{"formula": "InGaZnO4 (indium gallium zinc oxide)", "sg": "P2/m", "case": "Se_{O} center, ordered cation arrangement, at the O site with 2 Ga and 2 Zn nearest neighbours, mean distance 2.03 Å, net magnetization 1 μB in charge state +1 and 0 μB in charge state 0, metastable structure in charge state 0", "xc": "HSE06 + one-dimensional multiphonon theory", "remark": "one charge is never the lowest (negative U); other routes probably dominate; depends on where the coupling is taken; such values missed their lab check badly, and real capture can be far faster", "σn(T = 300 K) for direct multiphonon capture of an electron at a defect of charge +1 [cm²]": 3.1e-18, "σn(T = 150 K) for direct multiphonon capture of an electron at a defect of charge +1 [cm²]": 7.9e-19, "σn(T = 450 K) for direct multiphonon capture of an electron at a defect of charge +1 [cm²]": 1.1e-17, "electron capture coefficient Cn at 300 K by direct multiphonon capture, initial charge state +1 [cm³/s]": 7.3e-11, "local Arrhenius activation energy of the electron-capture cross-section σn at about 300 K, trap charge +1 before capture [eV]": 0.07}
{"formula": "4H-SiC", "sg": "P63mc", "case": "C on Si's site next to interstitial H, on the hexagonal site of Si, net spin 0 μB at charge +1 and 1 μB at charge 0, in a metastable form at charge +1", "xc": "r2SCAN + one-dimensional multiphonon theory with HSE06 coupling", "remark": "other routes probably dominate; such values missed their lab check badly, and real capture can be far faster", "σn(T = 300 K) for direct multiphonon capture of an electron at a defect of charge +1 [cm²]": 4.7e-20, "hole capture cross-section σp at 300 K via direct multiphonon emission, defect charge q = 0 before capture [cm²]": 6e-19}
{"formula": "GaN (gallium mononitride)", "case": "V_{N}–Cd_{Ga} complex, total magnetization (μB): 1 for q = +1, 0 for q = 0", "xc": "r2SCAN + one-dimensional multiphonon theory with HSE06 coupling", "remark": "one charge is never the lowest (negative U); such values missed their lab check badly, and real capture can be far faster", "hole capture cross-section σp at 300 K via direct multiphonon emission, defect charge q = 0 before capture [cm²]": 2.7e-18}
{"formula": "monoclinic hafnium(IV) oxide", "sg": "P21/c", "case": "H_{i} center, spin state with total moment 0 μB for defect charge +1 and 1 μB for defect charge 0, metastable form of the defect at charge 0", "xc": "DD-r2SCAN + one-dimensional multiphonon theory with HSE06 coupling", "remark": "one charge is never the lowest (negative U); from an extrapolated curve; near or past the s-wave limit, so it only shows fast capture; such values missed their lab check badly, and real capture can be far faster", "σn(T = 300 K) for direct multiphonon capture of an electron at a defect of charge +1 [cm²]": 7.9e-13}
{"formula": "beta-trisilicon tetranitride", "case": "C_{i} center, total magnetization (μB): 2 for q = 0, 1 for q = -1", "xc": "r2SCAN + one-dimensional multiphonon theory with HSE06 coupling", "remark": "the carrier changes its orbital on the way; from an extrapolated curve; other routes probably dominate; near or past the s-wave limit, so it only shows fast capture; such values missed their lab check badly, and real capture can be far faster", "hole capture cross-section σp at 300 K via direct multiphonon emission, defect charge q = -1 before capture [cm²]": 5.6e-14}
{"formula": "alpha-quartz silicon(IV) oxide", "case": "B_{Si} center, total magnetization (μB): 1 for q = 0, 0 for q = -1", "xc": "DD-r2SCAN + one-dimensional multiphonon theory with HSE06 coupling", "remark": "one vibration describes it poorly; the carrier changes its orbital on the way; from an extrapolated curve; other routes probably dominate; such values missed their lab check badly, and real capture can be far faster", "hole capture cross-section σp at 300 K via direct multiphonon emission, defect charge q = -1 before capture [cm²]": 4.6e-19}
{"formula": "Si (elemental silicon)", "case": "Sn_{Si}–Pt_{Si} complex, total magnetization (μB): 0 for q = +2, 1 for q = +1", "xc": "HSE06 + one-dimensional multiphonon theory", "remark": "such values missed their lab check badly, and real capture can be far faster", "hole capture cross-section σp at 300 K via direct multiphonon emission, defect charge q = +1 before capture [cm²]": 1.6e-16, "hole capture cross-section σp at 150 K via direct multiphonon emission, defect charge q = +1 before capture [cm²]": 5.5e-17, "hole capture cross-section σp at 450 K via direct multiphonon emission, defect charge q = +1 before capture [cm²]": 2.3e-16, "direct multiphonon hole capture coefficient at 300 K for the defect in charge state +1 [cm³/s]": 2.5e-09, "thermal activation energy of σp near 300 K, hole capture by the defect in charge state +1 [eV]": 0.03}